DFT results

1. grain-boundary diffusion of P along the (11-24)[1-100] symmetric tilt boundary of hcp Ru: RPBE (remark: the same calculation in r2SCAN missed its lab check) migration barrier of the pair of substitutional P and a vacancy on Ru sites (along [1-100]) 1.81 eV, migration barrier of the pair of substitutional P and a vacancy on Ru sites (along [22-4-3]) 1.33 eV, migration barrier of the P interstitial or interstitialcy (along [1-100]) 2.34 eV, migration barrier of the P interstitial or interstitialcy (along [22-4-3]) 2.08 eV